First-principles data

In-Zn-O in the amorphous phase (In:Zn at. ratio 2:1), O atom (of those within 4 Å) whose 1s level changes most at an O vacancy holding one H (charge +1)
functional: r2SCAN ΔSCF
remark: not checked against measurements; a learned potential made the glass; without the cell's charged background, about 0.2 eV higher per unit of positive charge; some sites include a lasting rearrangement of the glass
core-level O 1s binding-energy shift (relative to its element's mean in the defect-free film, mean over 6 sites): 0.10 eV
core-level O 1s binding-energy shift (relative to its element's mean in the defect-free film, lowest of 6 sites): -0.27 eV
core-level O 1s binding-energy shift (relative to its element's mean in the defect-free film, highest of 6 sites): 0.57 eV

wurtzite GaN with Li on 4.17% of the cation sites and Hf on 8.33% of the cation sites, stress-free, one quasi-random Ga42Hf4Li2N48 cell
functional: r2SCAN+rVV10
remark: not checked against measurements
longitudinal sound speed along c at open circuit: 7.32 km/s

surface decomposition of CH3N* to CH3* + N* on the Al termination of Al3Ta(110)
functional: harmonic transition-state theory on RPBE//rev-vdW-DF2
log10 of the forward rate constant in s⁻¹ (200 °C): -6.9
log10 of the forward rate constant in s⁻¹ (300 °C): -3.2
log10 of the forward rate constant in s⁻¹ (400 °C): -0.7
log10 of the backward rate constant in s⁻¹ (300 °C, per site at unit coverages): -3.6

pristine Ru(0001), surface Ru atom (bonded to 9 Ru, and to Cl of the adsorbate; level with the adsorbate-free surface's top heavy atom; one of 4 alike) beside intact adsorbed TaCl5, θ = 0.99 nm⁻²
functional: RPBE ΔSCF on r2SCAN+rVV10 geometries
remark: its lab check passed, but had no case like this
core-level Ru 3d5/2 binding energy (from the Fermi level, calibrated to one measured line): 279.67 eV
core-level Ru 3d5/2 binding-energy shift (relative to the substrate's own line): -0.33 eV

a-InGaZnO (In:Ga:Zn = 5:1:3), O atom (bonded to 2 In and 2 Zn; 3.97 Å from the defect) at interstitial H (charge -1; as a hydroxyl; nearest metals Zn at 2.4 Å, In at 2.6 Å, Zn at 2.6 Å, In at 2.7 Å and Zn at 2.9 Å)
functional: HSE06 on r2SCAN geometries
remark: such values missed their lab check; a learned potential made the glass; it may ionize in a larger cell; metals trap two of the electrons, and in HSE06 such forms are almost never as stable as charge +1; includes a lasting rearrangement of the glass
quadrupole coupling C_Q of ¹⁷O: 1.76 MHz

monoclinic HfO2 (P21/c), Rh on Hf's site, net spin 1 μB at charge -2 and 0 μB at charge -3, in a metastable form at charge -2
functional: DD-r2SCAN
remark: such values missed their lab check
emission width at 0 K (electron capture at charge -2): 0.47 eV

TaN (P-6m2), neutral nitrogen monovacancy (V_{N}), with pure nitrogen as the reservoir for the removed atom
functional: r2SCAN+rVV10 on rescaled r2SCAN geometries
remark: not checked against measurements
formation energy: 5.33 eV

a-InGaZnO4 (low density, 5.53 g/cc), O atom (of a hydroxyl; neighbours Ga at 1.86 Å (which has 4 O), Ga at 1.90 Å (4 O); H at 1.033 Å; 1.03 Å from the defect) at interstitial H (charge +1; as a hydroxyl; nearest metals Ga at 2.3 Å, Ga at 2.3 Å, Zn at 2.5 Å, In at 2.9 Å and In at 3.0 Å)
functional: r2SCAN with half a core hole
remark: such values missed their lab check; a learned potential made the glass; includes a lasting rearrangement of the glass
shift of the onset of the O K-edge absorption (relative to the same atom without the defect): 1.46 eV
shift of the centroid of the O K-edge absorption (relative to the same atom without the defect): 1.16 eV

gas-phase ion-pair formation e⁻ + SnCl(NMe2) → Sn(NMe2)⁺ + Cl⁻ + e⁻
functional: B2GP-PLYP-D3(BJ)//ωB97X-D3(BJ)
remark: not checked against measurements
thermochemical threshold energy at 0 K: 6.85 eV

amorphous SiO2 with 4.1×10¹⁴ OH/cm², Mo(C6H6)2 adsorbed on a full inhibitor layer of acetic acid (bound by AcOH + OH* → C2H3O2* + H2O; 3.4 per nm²), in-plane cell area 1.45 nm²
functional: r2SCAN+rVV10
remark: one patch of a glass that a learned potential made; the slab has a lower form
shortest distance from the molecule's H to an inhibitor's O: 2.49 Å
height of the precursor's Mo above the undisturbed layer's top heavy atom: 0.7 Å
net Bader charge of the adsorbed molecule: 0.02 e

In-Ga-O in the amorphous phase (In:Ga at. ratio 1:5), O atom (bonded to 3 Ga; 2.71 Å from the defect) at an O vacancy holding one H (charge -1; as H on metal; the missing O was bonded to 3 Ga; nearest metals Ga at 1.8 Å, Ga at 1.9 Å, Ga at 2.2 Å, Ga at 3.3 Å and Ga at 3.9 Å)
functional: HSE06 on r2SCAN geometries
remark: such values missed their lab check; a learned potential made the glass; metals trap two of the electrons, and in HSE06 such forms are almost never as stable as charge +1
quadrupole coupling C_Q of ¹⁷O: 5.46 MHz

(110) surface of molybdenum with a 2×1 superstructure of oxygen in threefold hollows at half-monolayer coverage, S atom (bonded to H and C, and to Mo of the surface) of intact adsorbed BuSH, θ = 0.89 nm⁻²
functional: r2SCAN ΔSCF on r2SCAN+rVV10 geometries
remark: its lab check passed, but had no case like this; at best metastable, as a reacted form is lower
core-level S 2p3/2 binding energy (from the Fermi level, calibrated to one measured line): 163.69 eV

cyclo[CH(SiI2)CHCHCHCH] adsorbed on Si-terminated NiSi2(111)
functional: rev-vdW-DF2
remark: this method missed its lab check
formation energy (against HI(g), SiH4(g), CH4(g) and H2(g)): 2.52 eV

S at the Σ9 (221)[1-10] symmetric tilt grain boundary in fcc Rh, interstitial, 2.31 solute atoms per nm²
functional: r2SCAN + Landauer transport
remark: this method missed its lab check on pure metals' clean boundaries; may not be converged
specific resistance added to the clean boundary's: 0.086 fΩ m²
specific resistance: 0.490 fΩ m²
mean electron reflection probability: 52.5 %
Landauer conductance per area: 1.071 ×10¹⁵ S/m²

sapphire (Al2O3), substitutional yttrium impurity at the aluminum site (Y_{Al}), net spin moment: 1 μB for charge +1, 0 μB for charge 0
functional: DD-r2SCAN
transition level above valence band (+1/0): 1.43 eV
transition level below conduction band (+1/0): 8.72 eV

4H-SiC, hydrogen–nitrogen complex (H_{i}–N_{C}), 4H polytype, charge +1, spin 1/2, on the quasi-cubic site of C, about Cs symmetry, nucleus: Si with 4 C at 1.88 to 1.89 Å, 3.99 Å from the atom with the most spin
functional: HSE06
remark: this charge is never the stable one
net spin on the atom (in its Voronoi cell): 0.013 electrons
net s spin on the atom (in its PAW sphere): 0.003 electrons
net p spin on the atom (in its PAW sphere): 0.007 electrons
net d spin on the atom (in its PAW sphere): 0.001 electrons

H-passivated Si(111) (one H per top Si atom) in which 0.9 H/nm² have been swapped for F, 1.15 nm² slab cell
functional: HSE06//r2SCAN+rVV10
remark: r2SCAN+rVV10 missed its lab check on level shifts
shift of the vacuum level from the unmodified surface (against the potential deep in the slab): 0.22 eV

otherwise clean pseudomorphic Si0.5Ge0.5(001)-2×1 on Si (−2.0% in-plane strain), reaction BH* → B* + H* (decomposition of an adsorbed fragment; the group's H moves to a surface Si atom that is two bonds from its site) bridging the two atoms of one dimer (Si and Si), in-plane supercell area 2.36 nm²
functional: r2SCAN+rVV10
remark: this method missed its lab check on barriers; one random arrangement of the alloy
activation barrier: 1.64 eV
reverse barrier: 1.04 eV

B3-type GaN with cation-site occupancies of 8.33% Ca and 8.33% Hf, stress-free, Ga40Ca4Hf4N48 SQS supercell, one configuration
functional: r²SCAN
remark: not checked against measurements
lattice constant a: 4.596 Å

wurtzite GaN, vacancy–germanium complex (V_{Ga}–Ge_{Ga}), charge -1, spin 1/2, about Cs symmetry, nucleus: Ga with 4 N at 1.95 to 1.96 Å, 2.94 Å from the atom with the most spin
functional: DD-PBE0 on HSE06 geometries
remark: the isotropic part lacks core polarization
isotropic ⁶⁹Ga hyperfine coupling a: -6.36 MHz
axial ⁶⁹Ga hyperfine coupling b (A∥ = a + 2b): 0.31 MHz

Al-substituting Cl at the [001] symmetric tilt Σ5 (310) grain boundary in CsCl-type RuAl, substitutional at an Al site 3.2 Å from the GB plane, one solute per 0.84 nm²
functional: r²SCAN
remark: not checked against measurements
segregation energy from a substitutional site in bulk RuAl (negative if bound): -0.22 eV

LaOsGe3 (I4mm), geometry optimized at the r²SCAN level
functional: HSE06
product ρλ of resistivity and mean free path (constant mean free path, along a): 26.7 ×10⁻¹⁶ Ω m²
product ρλ of resistivity and mean free path (constant mean free path, along c): 14.0 ×10⁻¹⁶ Ω m²
product ρλ of resistivity and mean free path (constant mean free path, from the conductivity's mean over directions): 20.5 ×10⁻¹⁶ Ω m²

Bi-substituted polar orthorhombic HfO2 with Bi on 12.5% of cation sites and 3.12% of the O sites vacant to compensate it, mechanically free, single SQS configuration Hf28Bi4O62, uniform polarization flip, spacer layers turn polar and polar layers turn into spacers
functional: r²SCAN
remark: not checked against measurements
switching barrier: 42.1 meV per formula unit
energy of the reversed state relative to the start, with the dopants left in place: 28.1 meV per formula unit
spontaneous polarization (half the charge switched along c): 37.9 μC/cm²

SiF2 on a β-Si3N4(0001) substrate with NH2 and NH areal densities of 6.0 and 6.0 nm⁻², respectively, not dissociated, surface concentration 0.67E14 cm-2
functional: r2SCAN+rVV10
remark: not checked against measurements; at best metastable, as a reacted form is lower in r2SCAN+rVV10
adsorption energy (negative if bound): -1.30 eV